{"compound": "Cu8 In1 Y3", "space_group": "R3m, rhombohedral", "method": "r2SCAN", "shortest Cu–Cu bond length [angstrom]": 2.53, "nearest-neighbour bond length d(Cu–In) [angstrom]": 2.96, "nearest-neighbour bond length d(Y–Cu) [angstrom]": 2.96}
{"compound": "I6 Ir1 V1", "space_group": "P-31m, trigonal", "method": "r2SCAN+U+rVV10", "nearest-neighbour bond length d(Ir–I) [angstrom]": 2.69, "nearest-neighbour bond length d(V–I) [angstrom]": 2.76}
{"compound": "Fe3 Mo6 N2 Ni1", "space_group": "P21, monoclinic", "method": "r2SCAN", "nearest-neighbour bond length d(Mo–N) [angstrom]": 2.08, "shortest Fe–Fe bond length [angstrom]": 2.46, "nearest-neighbour bond length d(Fe–Ni) [angstrom]": 2.48}
{"compound": "Ir1 La2 Ni1 Zn4", "space_group": "Amm2, orthorhombic", "method": "r2SCAN", "nearest-neighbour bond length d(Ni–Zn) [angstrom]": 2.54, "nearest-neighbour bond length d(Ir–Zn) [angstrom]": 2.62, "nearest-neighbour bond length d(La–Ni) [angstrom]": 2.67, "nearest-neighbour bond length d(La–Ir) [angstrom]": 2.73}
{"compound": "Ca2 K3 O6 Pu1", "space_group": "C2/m, monoclinic", "method": "r2SCAN", "nearest-neighbour bond length d(Pu–O) [angstrom]": 2.17, "nearest-neighbour bond length d(Ca–O) [angstrom]": 2.39, "nearest-neighbour bond length d(K–O) [angstrom]": 2.71}
{"compound": "Al2 C3 N3 Ti8", "space_group": "P-3m1, trigonal", "method": "r2SCAN", "nearest-neighbour bond length d(Ti–C) [angstrom]": 2.06, "nearest-neighbour bond length d(Ti–N) [angstrom]": 2.08, "nearest-neighbour bond length d(Ti–Al) [angstrom]": 2.84}
{"compound": "Ni1 Sb2 Y2", "space_group": "P63/mmc, hexagonal", "method": "r2SCAN", "nearest-neighbour bond length d(Ni–Sb) [angstrom]": 2.51, "nearest-neighbour bond length d(Y–Sb) [angstrom]": 3.09}
{"compound": "Al5 Ba1 Y4", "space_group": "P4/mmm, tetragonal", "method": "r2SCAN", "nearest-neighbour bond length d(Y–Al) [angstrom]": 3.07, "nearest-neighbour bond length d(Ba–Al) [angstrom]": 3.57}
{"compound": "Ga1 Pd1 Ru1 Sc1", "space_group": "F-43m, cubic", "method": "r2SCAN", "nearest-neighbour bond length d(Ru–Ga) [angstrom]": 2.70, "nearest-neighbour bond length d(Sc–Pd) [angstrom]": 2.70, "nearest-neighbour bond length d(Sc–Ru) [angstrom]": 2.70}
{"compound": "CoNi3Pt4", "space_group": "I4/mmm", "method": "r2SCAN", "nearest-neighbour bond length d(Ni–Pt) [angstrom]": 2.61, "nearest-neighbour bond length d(Co–Pt) [angstrom]": 2.63}
{"compound": "Ca1 Pd6 Y5", "space_group": "Immm, orthorhombic", "method": "r2SCAN", "nearest-neighbour bond length d(Y–Pd) [angstrom]": 2.96, "nearest-neighbour bond length d(Ca–Pd) [angstrom]": 3.11}
{"compound": "PtSb2", "space_group": "Pnnm", "method": "r2SCAN", "nearest-neighbour bond length d(Pt–Sb) [angstrom]": 2.67}
{"compound": "CrSeBr (chromium selenide bromide)", "space_group": "P3m1, trigonal", "method": "r2SCAN+rVV10", "nearest-neighbour bond length d(Cr–Se) [angstrom]": 2.48, "nearest-neighbour bond length d(Cr–Br) [angstrom]": 2.61}
{"compound": "As1 Cu1 O1 Th1", "space_group": "P4/nmm, tetragonal", "method": "r2SCAN", "nearest-neighbour bond length d(Th–O) [angstrom]": 2.40, "nearest-neighbour bond length d(Cu–As) [angstrom]": 2.48}
{"compound": "Np4 O11 Sc4", "space_group": "Pm, monoclinic", "method": "r2SCAN+U", "nearest-neighbour bond length d(Sc–O) [angstrom]": 2.08, "nearest-neighbour bond length d(Np–O) [angstrom]": 2.32}
{"compound": "Ce1 Rb2 Se3", "space_group": "C2/m, monoclinic", "method": "r2SCAN+rVV10", "nearest-neighbour bond length d(Ce–Se) [angstrom]": 2.88, "nearest-neighbour bond length d(Rb–Se) [angstrom]": 3.25}
{"compound": "Br2 Cu3 F6 Ge1", "space_group": "C2/m, monoclinic", "method": "r2SCAN", "nearest-neighbour bond length d(Ge–F) [angstrom]": 1.81, "nearest-neighbour bond length d(Cu–F) [angstrom]": 2.24, "nearest-neighbour bond length d(Cu–Br) [angstrom]": 2.34}
{"compound": "Y6GeSi2Te3", "space_group": "C2/m", "method": "r2SCAN+rVV10", "nearest-neighbour bond length d(Y–Ge) [angstrom]": 2.89, "nearest-neighbour bond length d(Y–Si) [angstrom]": 2.89, "nearest-neighbour bond length d(Y–Te) [angstrom]": 3.14}
{"compound": "Ca1 Cl2 Fr2 I2", "space_group": "I4/mmm, tetragonal", "method": "r2SCAN+rVV10", "nearest-neighbour bond length d(Ca–Cl) [angstrom]": 2.74, "nearest-neighbour bond length d(Ca–I) [angstrom]": 3.12, "nearest-neighbour bond length d(Fr–Cl) [angstrom]": 3.73}
{"compound": "Mg4Pd2Ag3", "space_group": "P-3m1", "method": "r2SCAN", "nearest-neighbour bond length d(Mg–Ag) [angstrom]": 2.77, "nearest-neighbour bond length d(Mg–Pd) [angstrom]": 2.77, "shortest Ag–Ag bond length [angstrom]": 2.79}
{"compound": "AgNiIrF6", "space_group": "P-31c", "method": "r2SCAN+U", "nearest-neighbour bond length d(Ir–F) [angstrom]": 2.02, "nearest-neighbour bond length d(Ni–F) [angstrom]": 2.02, "nearest-neighbour bond length d(Ag–F) [angstrom]": 2.44}
{"compound": "YbNiIn4", "space_group": "Cmcm", "method": "r2SCAN", "nearest-neighbour bond length d(Ni–In) [angstrom]": 2.56, "shortest In–In bond length [angstrom]": 2.94, "nearest-neighbour bond length d(Yb–In) [angstrom]": 3.24}
{"compound": "ZrMn5P3", "space_group": "P21/m", "method": "r2SCAN", "nearest-neighbour bond length d(Mn–P) [angstrom]": 2.29, "nearest-neighbour bond length d(Zr–P) [angstrom]": 2.74}
{"compound": "Ta4GeC2Sb", "space_group": "P-6m2", "method": "r2SCAN", "nearest-neighbour bond length d(Ta–C) [angstrom]": 2.20, "nearest-neighbour bond length d(Ta–Ge) [angstrom]": 2.70, "nearest-neighbour bond length d(Ta–Sb) [angstrom]": 2.88}